Calculated properties

When an isolated pair of neutral Ne and Xe atoms (lowest electronic state found, relative to the separate atoms) is calculated with scalar-relativistic r2SCAN (remark: this method missed its lab check on noble gases' repulsion below 80 eV), the interaction energy (0.5 Å apart) is 1050.1 eV, the interaction energy (0.6 Å apart) is 613.1 eV, the interaction energy (0.7 Å apart) is 383.5 eV, the interaction energy (0.8 Å apart) is 241.4 eV, the interaction energy (0.9 Å apart) is 151.0 eV and the interaction energy (1 Å apart) is 95.72 eV. We ran scalar-relativistic Hartree-Fock on a two-atom system of uncharged F and Ir in free space (lowest-energy state found, with respect to the isolated atoms) (remark: not checked against measurements) and found that its interaction energy (0.5 Å apart) is 1024.2 eV, its interaction energy (0.6 Å apart) is 552.0 eV and its interaction energy (0.7 Å apart) is 306.5 eV. When a two-atom system of uncharged W and Os in free space (lowest-energy state found, with respect to the isolated atoms) is calculated with scalar-relativistic ωB97M-V (remark: not checked against measurements), the interaction energy (1 Å apart) is 275.8 eV. We ran scalar-relativistic Hartree-Fock on a two-atom system of uncharged Ga and Nb in free space (lowest-energy state found, with respect to the isolated atoms) (remark: not checked against measurements) and found that its interaction energy (2.2 Å apart) is 0.429 eV and its interaction energy (2.4 Å apart) is -0.312 eV. When a two-atom system of uncharged Hf and Au in free space (lowest-energy state found, with respect to the isolated atoms) is calculated with scalar-relativistic PBE0 (remark: not checked against measurements; lacks spin-orbit coupling, which matters here), the interaction energy (1.1 Å apart) is 183.6 eV, the interaction energy (1.2 Å apart) is 115.0 eV, the interaction energy (1.3 Å apart) is 72.57 eV, the interaction energy (1.4 Å apart) is 45.81 eV, the interaction energy (1.5 Å apart) is 28.70 eV and the interaction energy (1.6 Å apart) is 17.66 eV. We ran scalar-relativistic Hartree-Fock on a two-atom system of uncharged Si and In in free space (lowest-energy state found, with respect to the isolated atoms) (remark: not checked against measurements) and found that its interaction energy (1.2 Å apart) is 48.27 eV, its interaction energy (1.3 Å apart) is 32.92 eV, its interaction energy (1.4 Å apart) is 22.75 eV, its interaction energy (1.5 Å apart) is 15.77 eV, its interaction energy (1.6 Å apart) is 10.86 eV and its interaction energy (1.8 Å apart) is 4.872 eV. When a two-atom system of uncharged He and Zn in free space (lowest-energy state found, with respect to the isolated atoms) is calculated with scalar-relativistic ωB97M-V (remark: not checked against measurements), the interaction energy (1.2 Å apart) is 5.862 eV, the interaction energy (1.3 Å apart) is 4.203 eV, the interaction energy (1.4 Å apart) is 3.100 eV, the interaction energy (1.5 Å apart) is 2.336 eV, the interaction energy (1.6 Å apart) is 1.786 eV and the interaction energy (1.8 Å apart) is 1.065 eV. When a two-atom system of uncharged Ne and Ge in free space (lowest-energy state found, with respect to the isolated atoms) is calculated with scalar-relativistic MP2 (remark: not checked against measurements), the interaction energy (0.45 Å apart) is 876.9 eV, the interaction energy (0.5 Å apart) is 645.6 eV, the interaction energy (0.6 Å apart) is 373.7 eV, the interaction energy (0.8 Å apart) is 138.2 eV, the interaction energy (0.9 Å apart) is 82.33 eV and the interaction energy (1 Å apart) is 49.33 eV. We ran scalar-relativistic PBE0 on a homonuclear pair of neutral cesium atoms in isolation (lowest-energy state found, with respect to the isolated atoms) (remark: not checked against measurements) and found that its interaction energy (1.4 Å apart) is 97.65 eV, its interaction energy (1.5 Å apart) is 72.42 eV, its interaction energy (1.6 Å apart) is 54.18 eV, its interaction energy (1.8 Å apart) is 29.49 eV, its interaction energy (2 Å apart) is 16.16 eV and its interaction energy (2.2 Å apart) is 8.943 eV. We ran scalar-relativistic MP2 on a two-atom system of uncharged As and La in free space (lowest-energy state found, with respect to the isolated atoms) (remark: not checked against measurements) and found that its interaction energy (0.9 Å apart) is 333.0 eV, its interaction energy (1 Å apart) is 217.0 eV, its interaction energy (1.1 Å apart) is 145.6 eV, its interaction energy (1.2 Å apart) is 98.58 eV, its interaction energy (1.3 Å apart) is 66.66 eV and its interaction energy (1.4 Å apart) is 44.46 eV. We ran scalar-relativistic CCSD(T) on a two-atom system of uncharged Ne and Mg in free space (lowest-energy state found, with respect to the isolated atoms) (remark: not checked against measurements) and found that its interaction energy (0.35 Å apart) is 841.9 eV, its interaction energy (0.4 Å apart) is 594.8 eV, its interaction energy (0.45 Å apart) is 433.1 eV, its interaction energy (0.5 Å apart) is 324.9 eV, its interaction energy (0.6 Å apart) is 200.6 eV and its interaction energy (0.7 Å apart) is 139.1 eV. When an isolated pair of neutral F and Bi atoms (lowest electronic state found, relative to the separate atoms) is calculated with scalar-relativistic CCSD(T) (remark: not checked against measurements), the interaction energy (0.8 Å apart) is 236.6 eV. When an isolated pair of neutral F and Rh atoms (lowest electronic state found, relative to the separate atoms) is calculated with scalar-relativistic MP2 (remark: not checked against measurements), the interaction energy (0.7 Å apart) is 238.8 eV, the interaction energy (0.8 Å apart) is 138.8 eV, the interaction energy (0.9 Å apart) is 82.72 eV, the interaction energy (1 Å apart) is 49.24 eV, the interaction energy (1.1 Å apart) is 28.20 eV and the interaction energy (1.2 Å apart) is 14.95 eV. When a two-atom system of uncharged P and Cd in free space (lowest-energy state found, with respect to the isolated atoms) is calculated with scalar-relativistic MP2 (remark: not checked against measurements), the interaction energy (0.7 Å apart) is 475.4 eV, the interaction energy (0.8 Å apart) is 290.0 eV, the interaction energy (0.9 Å apart) is 176.3 eV, the interaction energy (1 Å apart) is 109.6 eV, the interaction energy (1.1 Å apart) is 69.76 eV and the interaction energy (1.2 Å apart) is 45.48 eV. When a two-atom system of uncharged Na and Tl in free space (lowest-energy state found, with respect to the isolated atoms) is calculated with scalar-relativistic ωB97M-V (remark: not checked against measurements), the interaction energy (0.25 Å apart) is 8502.8 eV, the interaction energy (0.3 Å apart) is 5463.9 eV, the interaction energy (0.35 Å apart) is 3691.2 eV, the interaction energy (0.4 Å apart) is 2589.2 eV, the interaction energy (0.45 Å apart) is 1860.3 eV and the interaction energy (0.5 Å apart) is 1358.2 eV. When a two-atom system of uncharged N and Sn in free space (lowest-energy state found, with respect to the isolated atoms) is calculated with scalar-relativistic PBE0 (remark: not checked against measurements), the interaction energy (0.15 Å apart) is 11425.7 eV, the interaction energy (0.2 Å apart) is 6650.0 eV, the interaction energy (0.25 Å apart) is 4127.2 eV, the interaction energy (0.3 Å apart) is 2703.8 eV, the interaction energy (0.35 Å apart) is 1866.7 eV and the interaction energy (0.4 Å apart) is 1344.8 eV. When a two-atom system of uncharged N and Ar in free space (lowest-energy state found, with respect to the isolated atoms) is calculated with scalar-relativistic PBE0 (remark: not checked against measurements), the interaction energy (2.4 Å apart) is 0.386 eV, the interaction energy (2.6 Å apart) is 0.183 eV, the interaction energy (2.8 Å apart) is 0.082 eV and the interaction energy (3 Å apart) is 0.034 eV. We ran scalar-relativistic ωB97M-V on a two-atom system of uncharged He and Se in free space (lowest-energy state found, with respect to the isolated atoms) (remark: not checked against measurements) and found that its interaction energy (1.3 Å apart) is 3.290 eV, its interaction energy (1.4 Å apart) is 2.416 eV, its interaction energy (1.5 Å apart) is 1.910 eV, its interaction energy (1.6 Å apart) is 1.621 eV, its interaction energy (1.8 Å apart) is 1.376 eV and its interaction energy (2 Å apart) is 0.722 eV. When a two-atom system of uncharged Ne and Te in free space (lowest-energy state found, with respect to the isolated atoms) is calculated with scalar-relativistic PBE0 (remark: not checked against measurements), the interaction energy (3 Å apart) is 0.073 eV and the interaction energy (3.25 Å apart) is 0.025 eV. We ran scalar-relativistic r2SCAN on an isolated pair of neutral Pt atoms (lowest electronic state found, relative to the separate atoms) (remark: not checked against measurements; lacks spin-orbit coupling, which matters here) and found that its interaction energy (2 Å apart) is -2.037 eV and its interaction energy (2.2 Å apart) is -3.540 eV. We ran scalar-relativistic ωB97M-V on a homonuclear pair of neutral titanium atoms in isolation (lowest-energy state found, with respect to the isolated atoms) (remark: not checked against measurements) and found that its interaction energy (0.2 Å apart) is 9223.9 eV, its interaction energy (0.25 Å apart) is 5771.1 eV, its interaction energy (0.3 Å apart) is 3765.2 eV, its interaction energy (0.35 Å apart) is 2531.2 eV, its interaction energy (0.4 Å apart) is 1759.1 eV and its interaction energy (0.45 Å apart) is 1267.1 eV. We ran scalar-relativistic MP2 on a two-atom system of uncharged Zr and Re in free space (lowest-energy state found, with respect to the isolated atoms) (remark: not checked against measurements; lacks spin-orbit coupling, which matters here) and found that its interaction energy (1.1 Å apart) is 131.2 eV, its interaction energy (1.2 Å apart) is 77.60 eV and its interaction energy (1.3 Å apart) is 44.28 eV. We ran scalar-relativistic Hartree-Fock on a two-atom system of uncharged O and Xe in free space (lowest-energy state found, with respect to the isolated atoms) (remark: not checked against measurements) and found that its interaction energy (0.5 Å apart) is 873.0 eV, its interaction energy (0.6 Å apart) is 500.7 eV, its interaction energy (0.7 Å apart) is 307.5 eV, its interaction energy (0.8 Å apart) is 196.0 eV, its interaction energy (0.9 Å apart) is 124.1 eV and its interaction energy (1 Å apart) is 76.59 eV. When a two-atom system of uncharged Na and Xe in free space (lowest-energy state found, with respect to the isolated atoms) is calculated with scalar-relativistic ωB97M-V (remark: not checked against measurements; the basis may hold a barely bound electron too tightly), the interaction energy (0.35 Å apart) is 2998.0 eV.